Calculated properties

rVV10 gives the (100) As1 S1 U1 surface (P4/nmm, tetragonal) (9.5 Å film) (remark: doubtful: the cell isn't fully relaxed) a DOS near EF (about ±0.2 eV) of 1.161 states/eV per atom, a spin polarization ratio near the Fermi energy of 85.59 % and a largest single-site spin moment (m_max) of 2.256 μ_B.
N12 predicts that the (010) surface of Zr4BTe4 (C2/m) (3.7 Å film) has a DOS near EF (about ±0.2 eV) of 0.730 states/eV per atom.
LDA gives Ag2 Ca1 Ge1 Si1 (I4mm, tetragonal) a DOS near EF (about ±0.2 eV) of 0.278 states/eV per atom.
HSE06 gives the (10-10) face of Ta-Nb compound Ta2Nb (P-3m1, trigonal) (16.1 Å film) a DOS near EF (about ±0.2 eV) of 0.978 states/eV per atom.
r2SCAN predicts that a (001)-oriented film of Ba-Y-Ru compound BaY3Ru (about 13 Å thick (on the ordered crystal's own axes)) has a DOS near EF (about ±0.2 eV) of 0.997 states/eV per atom.
optB86b-vdW predicts that the (10-10) face of Y-Ni-Zn-Al compound Y3NiZn2Al3 (P-62m, hexagonal) (6.0 Å film) has a DOS near EF (about ±0.2 eV) of 0.992 states/eV per atom.
PBEsol predicts that the (010) face of niobium cobalt germanide NbCoGe (Pnma, orthorhombic) (5.6 Å film) has a DOS near EF (about ±0.2 eV) of 1.216 states/eV per atom.
r2SCAN+SOC gives the (100) surface of PtSi2 (Pnnm) (11.3 Å film) a DOS near EF (about ±0.2 eV) of 0.437 states/eV per atom.
r2SCAN gives the (100) face of Co-Zn-Ga compound Co2Zn2Ga (P4/mbm, tetragonal) (11.8 Å film) (remark: doubtful) a DOS near EF (about ±0.2 eV) of 0.353 states/eV per atom, a spin polarization ratio near the Fermi energy of -4.36 % and a largest single-site spin moment (m_max) of 1.825 μ_B.
TASK gives the (010) face of chromium gallium antimonide CrGa2Sb2 (Ibam, orthorhombic) (17.5 Å film) a DOS near EF (about ±0.2 eV) of 0.237 states/eV per atom, a spin polarization ratio near the Fermi energy of 33.15 % and a largest single-site spin moment (m_max) of 3.441 μ_B.
HSE06 predicts that the (110) face of Fe-Co compound FeCo2 (C2/m, monoclinic) (3.4 Å film) has a DOS near EF (about ±0.2 eV) of 0.155 states/eV per atom, a spin polarization ratio near the Fermi energy of 67.36 % and a largest single-site spin moment (m_max) of 3.255 μ_B.
PBEsol predicts that a (110) film of Co2Pt (about 7 Å thick ({100} on the underlying cubic axes), with Fe for the outermost Co) has a DOS near EF (about ±0.2 eV) of 1.173 states/eV per atom, a spin polarization ratio near the Fermi energy of -54.62 % and a largest single-site spin moment (m_max) of 2.879 μ_B.